Crystal	Space group	Functional	Result
RuV3	Cmcm	DFT (r2SCAN)	volume 13.2 Å³ per atom
Mo3Al2Si4	C2	DFT (r2SCAN)	plasma frequency 2.64 eV; rms Fermi velocity 2.66 ×10⁵ m/s; resistivity times mean free path 22.3 ×10⁻¹⁶ Ω m²; lowest plasma frequency 1.95 eV; highest plasma frequency 3.51 eV; resistivity times mean free path along best axis 14.4 ×10⁻¹⁶ Ω m²